Calculated properties

[RPBE ΔSCF on r2SCAN+rVV10 geometries] bare RuAl(110), C atom (bonded to 2 F and C, and to Ru of the surface; one of 2 alike) of intact adsorbed hexafluorobutadiene, coverage 1.00 per nm² (remark: not checked against measurements; at best metastable, as a reacted form is lower): C 1s core-level shift relative to C bonded to 2 F and one C in gas-phase C₄F₆ after adding the work function of the adsorbate-free surface = -3.55 eV
[r²SCAN] Si (Fd-3m, No. 227), S interstitial at the 30° Shockley partial dislocation, Burgers vector 1/6⟨112⟩, line along ⟨110⟩, glide plane (111), core structure: glide set, with its core atoms paired along the line, one defect per 15.4 Å of line (remark: this method missed its lab check): dislocation binding energy of the defect with charge 0, positive if attractive = 1.82 eV
[HSE06 on r2SCAN geometries] low-density a-InGaZnO₄ (ρ = 4.75 g/cm³), Zn atom (bonded to 4 O; 2.34 Å from the defect) at interstitial H (charge -1; as a hydroxyl; nearest metals Zn at 2.3 Å, In at 2.6 Å, In at 2.7 Å, In at 2.8 Å and Ga at 2.9 Å) (remark: such values missed their lab check; a learned potential made the glass; metals trap two of the electrons, and in HSE06 such forms are almost never as stable as charge +1; includes a lasting rearrangement of the glass): nuclear quadrupole coupling constant C_Q of ⁶⁷Zn = 23.9 MHz
[r2SCAN+rVV10] single Mg atom on freestanding 1H-phase MoSe₂ monolayer with both Se atoms removed from each of two neighbouring columns, as adsorbed: net Bader charge of Mg = 1.52 e, m_Hirshfeld(Mg) = 0.00 Bohr magnetons, net spin moment = 0 Bohr magnetons, shortest Mg–Se interatomic distance = 2.56 Å, shortest Mg–Mo interatomic distance = 2.64 Å
[PBE0-D3(BJ)//ωB97X-D3(BJ)] gas-phase ligand-exchange reaction NbF₅ + SiH₂Cl₂ → NbHF₄ + SiHCl₂F (remark: not checked against measurements): ΔH‡ (298 K, singlet path, vs. separated reactants) = 59.2 kJ/mol
[B2GP-PLYP-D3(BJ)//ωB97X-D3(BJ)] gas-phase dissociative electron attachment e⁻ + HfCp2(OH) → HfCp2 + OH⁻ (remark: not checked against measurements; a ground state's spin is unsure): E_th (thermochemical, 0 K) = 3.82 eV
[ωB97M-V//ωB97X-D3(BJ)] gas-phase dissociative electron attachment e⁻ + MgH(NEtMe) → Mg(NEtMe) + H⁻ (remark: not checked against measurements): E_th (thermochemical, 0 K) = 2.35 eV
[HSE06 on r2SCAN geometries] In-Ga-Zn oxide (amorphous, 1:4:1 metal atomic ratio), O atom (bonded to 1 In, 1 Ga and 2 Zn; 3.78 Å from the defect) at interstitial H (charge -1; as a hydroxyl; nearest metals Ga at 2.4 Å, Zn at 2.6 Å, In at 2.8 Å, In at 2.9 Å and Ga at 3.2 Å) (remark: such values missed their lab check; a learned potential made the glass; metals trap two of the electrons, and in HSE06 such forms are almost never as stable as charge +1): electric quadrupole coupling constant C_Q of the O-17 nucleus = -1.52 MHz
[r²SCAN] Fd-3m diamond containing 1.4×10²¹ cm⁻³ of substitutional N (0.781% of all C sites), non-SOC calculation, ordered array of charge-neutral dopants, undoped r2SCAN cell parameters, dopant point group 3m (remark: not checked against measurements): calculated mean energy of the majority-spin N p level in the gap (above the valence band edge) = 2.28 eV, calculated bottom of the majority-spin N p level in the gap (above the valence band edge) = 2.02 eV, calculated top of the majority-spin N p level in the gap (above the valence band edge) = 2.44 eV, electron filling of the majority-spin nitrogen p level in the bandgap = 100 %, share on N of the majority-spin N p level in the gap = 27 %
[r2SCAN+rVV10] one S atom on free-standing graphene with a divacancy, where the atom lands (remark: bonds of the sheet break open): distance along the surface normal from the sheet mid-plane = 0.00 Å, net Bader charge of sulfur = 0.52 e, magnetic moment in the PAW sphere of S = 0.00 μB, d_min(guest S–sheet C) = 1.85 Å, max. atomic displacement (sheet) = 0.46 Å, total magnetic moment = 0.00 Bohr magnetons
[HSE06 on r2SCAN geometries] a-InZnO (In:Zn = 1:1), O atom (neighbours Zn at 1.99 Å (which has 4 O), Zn at 2.02 Å (4 O), Zn at 2.07 Å (4 O), In at 2.11 Å (5 O); 2.87 Å from the defect) at an O vacancy (charge +1; the missing O was bonded to 4 In; nearest metals In at 1.9 Å, In at 2.2 Å, In at 2.7 Å, In at 2.7 Å and Zn at 3.1 Å) (remark: a learned potential made the glass; it may ionize in a larger cell; this form is never the stable one in HSE06): s-channel spin population in the atom's projector augmented-wave sphere = 0.008 electrons, p spin population ρ_p inside the atom's PAW sphere = 0.057 electrons
[rev-vdW-DF2] N_Ti in TiSi(210) (Si/Ti-terminated, site depth 5.1 Å), axes b < c < a, N relaxes off the site (remark: this method missed its lab check on pure metals): N-on-Ti defect formation energy E_f (chemical potentials: gas-phase NH₃ − 3/2 H₂ for N, elemental solid for Ti) = 3.70 eV
[TASK on r2SCAN geometries] 3C-SiC (space group F-43m) doped with 1.8×10²¹ cm⁻³ In occupying 3.7% of the C sites, neutral dopants arranged periodically, fixed undoped r2SCAN cell, without spin-orbit interaction (remark: not checked against measurements): band velocity relative to the undoped band's (corrected for the array's band folding, valence band, at the level that one hole per dopant would reach) = 0.70, spectral weight remaining in the unfolded VB where the Fermi level would lie for one hole per dopant = 68 %, share of the band on In (valence band, at the level that one hole per dopant would reach) = 1.7 %, share of the band on the replaced atom before doping (valence band, at the level that one hole per dopant would reach) = 2.7 %
[transition-state theory on r2SCAN+rVV10] bare Cu(111), reaction Ru(tmm)(CO)3 → Ru(tmm)(CO)2* + CO* (Ru(tmm)(CO)3 = tricarbonyl(trimethylenemethane)ruthenium) at a full inhibitor layer of hexafluoroacetylacetone (enol) (bound by Hhfac → C5HO2F6* + ½ H2; 2.7 per nm²), 1.48 nm² cell, gas at 10 Pa (remark: not checked against measurements; a higher saddle may lie on the way; a product has no bond to the surface, and might desorb; from a constrained structure, not a true saddle; the inhibitors move aside, over an unknown barrier; with estimated vibrations): log10 of the rate constant of the reverse reaction in s⁻¹ at 250 °C = 6.2
[r2SCAN-D4//ωB97X-D3(BJ)] gas-phase dissociative electron attachment e⁻ + PH2(SMe) → PH2⁻ + SMe (remark: not checked against measurements): E_th (thermochemical, 0 K) = 1.46 eV
[ωB97M-V//ωB97X-D3(BJ)] the gas-phase dissociation YH(NHMe)2⁺ → Y(NHMe)2 + H⁺ (remark: not checked against measurements): dissociation energy (T = 0 K) = 8.93 eV
[DD-PBE0 on HSE06 geometries] m-HfO₂, F_O–N_O complex, charge -1, spin 1/2, on the O site with 4 Hf at a mean 2.20 Å and the O site with 3 Hf at a mean 2.08 Å, about C1 symmetry, nucleus: Hf with 7 O at 2.05 to 2.26 Å, 5.65 Å from the atom with the most spin: spin density integrated over the atom's Voronoi cell = 0.011 electrons
[r²SCAN] C interstitial at an asymmetric CSL boundary in bcc Mo, Σ = 17, θ = 61.9°, boundary planes (1 -5 5)/(-7 -1 1), MLFF-screened site, rank 20 out of 64 counting from the most stable, areal solute concentration 0.71 atoms/nm² (remark: not checked against measurements): binding energy relative to the solute's most stable bulk Mo site, negative when bound = -1.41 eV
[PBE0-D3(BJ)//ωB97X-D3(BJ)] gaseous Ir(NMe2)2, name: bis(dimethylamido)iridium (remark: not checked against measurements; a ground state's spin is unsure): ionization energy (adiabatic) = 6.97 eV
[r2SCAN+rVV10] NH₂/NH-terminated amorphous Si₃N₄ (4.3 NH₂/nm², 4.3 NH/nm²), reaction [C5H7O2]* + Mo(C6H6)2 → [C5H7O2]Mo(C6H6)* + C6H6 at a full inhibitor layer of acetylacetone (enol) (bound by Hacac + NH2* → C5H7O2* + NH3; 3.4 per nm²), lateral cell area: 1.16 nm² (remark: not checked against measurements; a structure isn't fully relaxed; its edge-sharing tetrahedra may be unusually reactive; one patch of a glass that a learned potential made; the slab has a lower form): E(adsorbed products) − E(separated reactants) = 0.69 eV, reaction energy from the separated reactants to the separated products = 1.18 eV
[transition-state theory on HSE06-D3(BJ)//r2SCAN+rVV10] amorphous SiO₂ with 4.1 OH/nm², reaction O-H* + MoOCl4 → O-MoOCl3* + HCl at a full inhibitor layer of ethanol (bound by EtOH + OH* → C2H5O* + H2O; 3.4 per nm²), less one molecule per cell,, 10 Pa gas pressure, 1.45 nm² cell (remark: not checked against measurements; an unconfirmed saddle; one patch of a glass that a learned potential made; the slab has a lower form; with estimated vibrations): Arrhenius activation energy for reaction from the adsorbed state (400 °C) = 0.87 eV, log10 of the first-order rate constant for reaction of the adsorbed species, in s⁻¹, at 400 °C = 6.7, log10 of the rate constant of the reverse reaction in s⁻¹ at 400 °C = 10.0, log10 of the probability of reaction per gas-surface collision at 400 °C = -3.6
[HSE06//r2SCAN+rVV10] HF/α-MoO₃(010) adsorption system (10.8 molecules nm⁻², initially clean surface), lateral cell area of 1.29 nm² (remark: a rebuilt layer, which a real surface needn't reach; the slab may be too thin): valence band maximum of the slab's upper half relative to vacuum = -9.51 eV, E_LUMO − E_vac for the upper half of the slab = -6.09 eV
[LAK on r2SCAN geometries] In-Ga-Zn oxide (amorphous, 1:2:1 metal atomic ratio), In atom (bonded to 6 O; 3.21 Å from the defect) at interstitial H (charge -1; as H on metal; nearest metals In at 1.8 Å, In at 2.6 Å, In at 3.2 Å, In at 3.4 Å and Ga at 3.4 Å) (remark: such values missed their lab check, which had only other elements; a learned potential made the glass; usually not the lowest form at this charge; the sign means little, as η is near 1): C_Q(¹¹⁵In) = 184 MHz
[r2SCAN+rVV10] one Al atom on suspended single-layer 1H-WSe₂ with a vacancy cluster of one W plus three nearest-neighbour Se atoms, cut from the top face, where the adatom comes to rest after approaching the upper face (remark: this method missed its lab check): height relative to the layer mid-plane (negative below) = 2.46 Å
[PBE0-D3(BJ)] gaseous Ti(NMe2)3(SMe): dipole moment μ = 2.53 D, HOMO eigenvalue = -5.93 eV, calculated frontier orbital energy gap = 5.08 eV, zero-point correction = 746.0 kJ/mol, standard absolute molar entropy, 298 K = 597 J/(mol K), harmonic wavenumber of the strongest infrared band = 2976 cm^-1
[r2SCAN (VASP)] InAs (F-43m, No. 216), copper interstitial at an intrinsic-type stacking fault with (111) fault plane, q = +1: Bader charge on Cu at the most stable fault site = 0.2 e, closest copper–arsenic contact at the energetically preferred site inside the fault = 2.480 Å, QTAIM charge of Cu at a site remote from the fault = 0.2 e, distance from Cu to its nearest As neighbor in the bulk-like region far from the fault = 2.490 Å
[HSE06-D3(BJ)//r2SCAN+rVV10] LaF3(0001), ligand transfer F* + SiCl(CH3)3 → Cl* + SiF(CH3)3, which hands Cl to a top La atom (originally bonded to 9 F), 1.33 nm² cell (remark: r2SCAN+rVV10 missed its lab check on barriers; includes a rearrangement after desorption): overall barrier including desorption (largest rise from any state to a later one) = 0.74 eV
[GGA-PBEsol] interstitial-type N defect in an electrode/dielectric/electrode stack of Ru(0001) and amorphous Al₂O₃, 1.1 Å from the terminating plane of the electrode at interface 1, density per area 10.5×10¹³ cm⁻² (remark: one site in one model): defect-induced gain in Bader electrons of the electrode = -0.78, atoms-in-molecules (AIM) net charge on the nitrogen atom = -0.87 e
[LAK on r2SCAN geometries] In-Ga-Zn oxide (amorphous, 2:2:1 metal atomic ratio), Ga atom (bonded to 4 O; 3.04 Å from the defect) at interstitial H (charge -1; as H on metal; nearest metals Ga at 1.7 Å, Zn at 1.7 Å, In at 3.0 Å, Ga at 3.0 Å and In at 3.2 Å) (remark: such values missed their lab check; a learned potential made the glass; usually not the lowest form at this charge; includes a lasting rearrangement of the glass): C_Q(⁷¹Ga) = -18.3 MHz
[rev-vdW-DF2] Ni(CH3NC(CH3)NCH2) adsorbed on Al/Ni-terminated NiAl(110) (remark: this method missed its lab check): E_form using solid Ni and CH₄, NH₃ and H₂ gases as references = 4.63 eV
[optB88-vdW//rev-vdW-DF2] surface step C₂H₆(ads) → C₂H₅(ads) + H(ads) on CsCl-structured RuSi(110) with mixed Ru/Si termination (remark: not checked against measurements): reaction energy for separately adsorbed reactants and products = 0.47 eV
[HSE] bixbyite In2O3 (Ia-3), Cr on In's site, in its lowest form at each charge (remark: its two charges lie on unlike sites or axes; not checked against measurements): (+1/0) charge transition level above the VBM = 1.21 eV, linear pressure coefficient of ε(+1/0) − E_VBM = 11 meV/GPa, pressure coefficient of E_C − ε(+1/0) = 26 meV/GPa